Calculated properties

Within LAK on r²SCAN geometries, a Ga atom (neighbours O at 1.79, 1.84 and 1.86 Å; nearest metal Ga at 3.03 Å; 2.0 Å from the defect) at an O vacancy (charge +1; the missing O was bonded to 1 In and 2 Ga; nearest metals Ga at 1.8 Å, Ga at 2.0 Å, In at 2.5 Å, In at 3.2 Å and Ga at 3.7 Å) in amorphous InGaZnO4 generated with a cooling rate of 3 K/ps (remark: a learned potential made the glass; this form is never the stable one in HSE06) is found to have a net s spin on the atom (in its PAW sphere) of 0.027 electrons, a net p spin on the atom (in its PAW sphere) of 0.054 electrons and a net d spin on the atom (in its PAW sphere) of 0.010 electrons.
An O atom (neighbours Zn at 1.92 Å (which has 4 O), Zn at 1.98 Å (4 O), In at 2.06 Å (5 O); 2.48 Å from the defect) at interstitial H (charge 0; as H on metal; nearest metals Zn at 1.7 Å, Zn at 1.7 Å, Zn at 2.4 Å, Zn at 2.5 Å and Zn at 2.9 Å) in a-InZnO (In:Zn = 1:5) was studied in HSE06 on r²SCAN geometries (remark: a learned potential made the glass; the structure isn't a minimum in HSE06; this form is never the stable one in HSE06), where its net s spin on the atom (in its PAW sphere) equals 0.004 electrons and its net p spin on the atom (in its PAW sphere) equals 0.110 electrons.
Within HSE06 on r²SCAN geometries, a Zn atom (neighbours O at 1.92, 2.00, 2.08 and 2.20 Å; H at 1.87 Å; nearest metal Zn at 2.60 Å; 1.87 Å from the defect) at an O vacancy holding one H (charge 0; as H on metal; the missing O was bonded to 2 In and 2 Zn; nearest metals Zn at 1.9 Å, Zn at 2.1 Å, In at 2.1 Å, In at 2.3 Å and In at 3.7 Å) in amorphous mixed oxide of indium, gallium and zinc in the atomic proportions 5:1:6 (remark: a learned potential made the glass; this form is never the stable one in HSE06) is found to have a net s spin on the atom (in its PAW sphere) of 0.005 electrons, a net p spin on the atom (in its PAW sphere) of 0.010 electrons and a net d spin on the atom (in its PAW sphere) of 0.016 electrons.
Within r²SCAN, an In atom (neighbours O at 2.05, 2.13, 2.18, 2.19 and 2.19 Å; nearest metal In at 3.03 Å; 2.13 Å from the defect) at an O vacancy (charge +1; the missing O was bonded to 3 In; nearest metals In at 2.0 Å, In at 2.1 Å, In at 2.9 Å, In at 3.2 Å and In at 3.7 Å) in a-InZnO (In:Zn = 2:1) (remark: a learned potential made the glass; it may ionize in a larger cell; this form is never the stable one in HSE06) is found to have a net s spin on the atom (in its PAW sphere) of 0.012 electrons, a net p spin on the atom (in its PAW sphere) of 0.004 electrons and a net d spin on the atom (in its PAW sphere) of 0.002 electrons.
Within LAK on r²SCAN geometries, an H atom (neighbours Zn at 1.66 Å (which has 4 O), Zn at 1.78 Å (3 O); nearest O at 2.28 and 2.42 Å) at interstitial H (charge 0; as H on metal; nearest metals Zn at 1.7 Å, Zn at 1.8 Å, In at 2.8 Å, Zn at 2.9 Å and Zn at 3.3 Å) in a-InZnO (In:Zn = 1:2) (remark: a learned potential made the glass; the structure isn't a minimum in HSE06; this form is never the stable one in HSE06) is found to have a net s spin on the atom (in its PAW sphere) of 0.131 electrons.
Within HSE06 on r²SCAN geometries, an In atom (neighbours O at 2.06, 2.11, 2.15, 2.20, 2.23 and 2.43 Å; nearest metal In at 3.30 Å; 4.75 Å from the defect) at an O vacancy (charge +1; the missing O was bonded to 2 In and 1 Ga; nearest metals Ga at 1.7 Å, In at 1.9 Å, In at 2.7 Å, Ga at 3.1 Å and Ga at 3.3 Å) in a-InGaO (In:Ga = 1:1) (remark: a learned potential made the glass; this form is never the stable one in HSE06) is found to have a net s spin on the atom (in its PAW sphere) of 0.001 electrons, a net p spin on the atom (in its PAW sphere) of 0.001 electrons and a net d spin on the atom (in its PAW sphere) of 0.000 electrons.
Within r²SCAN, a Ga atom (neighbours O at 1.81, 1.81, 1.85 and 1.91 Å; nearest metal Ga at 2.96 Å; 4.61 Å from the defect) at an O vacancy (charge +1; the missing O was bonded to 1 Ga and 2 Zn; nearest metals Ga at 1.6 Å, Zn at 1.6 Å, Zn at 2.5 Å, Ga at 3.3 Å and Ga at 3.3 Å) in a-GaZnO (Ga:Zn = 1:1) (remark: a learned potential made the glass; this form is never the stable one in HSE06) is found to have a net s spin on the atom (in its PAW sphere) of 0.003 electrons, a net p spin on the atom (in its PAW sphere) of 0.005 electrons and a net d spin on the atom (in its PAW sphere) of 0.002 electrons.
Within LAK on r²SCAN geometries, a Ga atom (neighbours O at 1.80, 1.80 and 1.92 Å; nearest metal Ga at 2.80 Å; 1.65 Å from the defect) with the most spin in its sphere at an O vacancy holding one H (charge 0; as H on metal; the missing O was bonded to 2 Ga and 1 Zn; nearest metals Ga at 1.6 Å, Ga at 1.8 Å, Zn at 2.1 Å, Ga at 3.2 Å and Ga at 3.3 Å) in a-GaZnO (Ga:Zn = 2:1) (remark: a learned potential made the glass; this form is never the stable one in HSE06) is found to have a net s spin on the atom (in its PAW sphere) of 0.056 electrons, a net p spin on the atom (in its PAW sphere) of 0.093 electrons and a net d spin on the atom (in its PAW sphere) of 0.014 electrons.